Calculated properties

lithium lanthanum phosphide Li₃LaP₂ (P-3m1, #164)
functional: r²SCAN
nearest-neighbour Li–P distance: 2.54 Å
distance between nearest lithium atoms: 2.62 Å
nearest-neighbour La–P distance: 3.04 Å

Sr-Ag-Al compound Sr₂Ag₃Al₅ (Ibam, #72)
functional: r²SCAN
nearest-neighbour Ag–Al distance: 2.65 Å
nearest-neighbour Sr–Ag distance: 3.36 Å

Sr₃LaBiCu₂HgO₁₀ (P1, #1)
functional: r2SCAN+U
nearest-neighbour Cu–O distance: 1.87 Å
nearest-neighbour Hg–O distance: 2.00 Å
nearest-neighbour Bi–O distance: 2.06 Å
nearest-neighbour La–O distance: 2.48 Å
nearest-neighbour Sr–O distance: 2.57 Å

yttrium bismuth antimonide Y₂BiSb (R-3m, #166)
functional: r2SCAN+rVV10
nearest-neighbour Y–Sb distance: 3.10 Å
nearest-neighbour Y–Bi distance: 3.14 Å

CuIr2Te4 (Fd-3m)
functional: r²SCAN
nearest-neighbour Cu–Te distance: 2.59 Å
nearest-neighbour Ir–Te distance: 2.66 Å

manganese gallium selenide Mn₂Ga₂Se₅ (P-3m1, #164)
functional: r2SCAN+rVV10
nearest-neighbour Ga–Se distance: 2.32 Å
nearest-neighbour Mn–Se distance: 2.62 Å

Nb₅B₂P (I4/mcm, #140)
functional: r²SCAN
distance between nearest boron atoms: 1.99 Å
nearest-neighbour Nb–B distance: 2.40 Å
nearest-neighbour Nb–P distance: 2.63 Å

niobium germanide Nb₃Ge (P4₂/n, #86)
functional: r²SCAN
nearest-neighbour Nb–Ge distance: 2.61 Å
distance between nearest niobium atoms: 2.63 Å

manganese chromium oxide Mn₂CrO₄ (C2/c, #15)
functional: r2SCAN+U
nearest-neighbour Mn–O distance: 1.91 Å
nearest-neighbour Cr–O distance: 1.99 Å

rubidium lanthanum chromium oxide RbLaCr₂O₈ (P4/nnc, #126)
functional: r²SCAN
nearest-neighbour Cr–O distance: 1.64 Å
nearest-neighbour La–O distance: 2.50 Å
nearest-neighbour Rb–O distance: 3.12 Å

Cu (R-3m)
functional: r²SCAN
distance between nearest copper atoms: 2.53 Å

Zr5InPb3 (P63/mcm)
functional: r²SCAN
nearest-neighbour Zr–In distance: 2.90 Å
distance between nearest zirconium atoms: 3.00 Å
nearest-neighbour Zr–Pb distance: 3.01 Å